Calculated properties

CdTe (F-43m) with Na on 3.12% of the Cd sites (4.5×10²⁰ cm⁻³), periodic array of neutral dopants, at the undoped r2SCAN+rVV10 lattice, no spin-orbit coupling by HSE06 on r2SCAN geometries (remark: not checked against measurements) -> free-hole density normalized to the dopant density (p/N<sub>dop</sub>) 1, calculated E<sub>C</sub> − E<sub>V</sub> of the undoped host 1.543 eV
2H-MoS2 (P63/mmc) with V on 3.12% of the Mo sites (5.8×10²⁰ cm⁻³), bulk layered crystal, periodic array of neutral dopants, at the undoped r2SCAN+rVV10 lattice, no spin-orbit coupling by TASK on r2SCAN+rVV10 geometries (remark: not checked against measurements) -> free-hole density normalized to the dopant density (p/N<sub>dop</sub>) 1
crystalline ZnSe (F-43m) containing 6.25 N_Se impurities per hundred Se sites (1.4×10²¹ cm⁻³), periodic dopants in the neutral charge state, lattice vectors of the r2SCAN-relaxed undoped host, spin-orbit effects omitted by LAK on r2SCAN geometries (remark: not checked against measurements) -> free-hole density normalized to the dopant density (p/N<sub>dop</sub>) 1
AlP (F-43m) at a substitutional C doping level of 7.6×10²⁰ cm⁻³ (P-site dopant fraction x = 3.12%), periodic dopants in the neutral charge state, lattice vectors of the r2SCAN-relaxed undoped host, spin-orbit effects omitted by TASK on r2SCAN geometries (remark: not checked against measurements) -> free-hole density normalized to the dopant density (p/N<sub>dop</sub>) 1
InSb (F-43m) at a substitutional Mg doping level of 9.0×10²⁰ cm⁻³ (In-site dopant fraction x = 6.25%), regular array of uncharged dopant atoms, r2SCAN+rVV10-optimized cell of the undoped host, spin-orbit effects omitted by LAK on r2SCAN geometries (remark: not checked against measurements) -> free-hole density normalized to the dopant density (p/N<sub>dop</sub>) 1
InP (F-43m) with Ca on 6.25% of the In sites (1.2×10²¹ cm⁻³), periodic array of neutral dopants, at the undoped r2SCAN+rVV10 lattice, no spin-orbit coupling by HSE06 on r2SCAN geometries (remark: not checked against measurements) -> free-hole density normalized to the dopant density (p/N<sub>dop</sub>) 1, calculated E<sub>C</sub> − E<sub>V</sub> of the undoped host 1.389 eV
crystalline ZnSe (F-43m) containing 6.25 Li_Zn impurities per hundred Zn sites (1.4×10²¹ cm⁻³), periodic dopants in the neutral charge state, lattice vectors of the r2SCAN-relaxed undoped host, spin-orbit effects omitted by HSE06 on r2SCAN geometries (remark: not checked against measurements) -> free-hole density normalized to the dopant density (p/N<sub>dop</sub>) 1, calculated E<sub>C</sub> − E<sub>V</sub> of the undoped host 2.377 eV
2H-WS<sub>2</sub> (P63/mmc) substitutionally doped with nitrogen to 3.7×10²⁰ cm⁻³ (1% of the sulfur sites), layered bulk crystal, periodic neutral dopants, pristine r2SCAN+rVV10 cell, no SOC by TASK on r2SCAN+rVV10 geometries (remark: not checked against measurements) -> free-hole density normalized to the dopant density (p/N<sub>dop</sub>) 1
crystalline AlAs (F-43m) containing 6.25 Zn_Al impurities per hundred Al sites (1.4×10²¹ cm⁻³), periodic dopants in the neutral charge state, lattice vectors of the r2SCAN-relaxed undoped host, spin-orbit effects omitted by TASK on r2SCAN geometries (remark: not checked against measurements) -> free-hole density normalized to the dopant density (p/N<sub>dop</sub>) 1
F-43m phase of SiGe with V-for-Si substitution at 6.25% of the Si positions (doping level 1.5×10²¹ cm⁻³), periodically doped ordered alloy, neutral impurities, r2SCAN cell parameters from before doping, excluding SOC by r2SCAN (remark: not checked against measurements; one dopant per cell can't show mixed charge states) -> free-hole density normalized to the dopant density (p/N<sub>dop</sub>) 1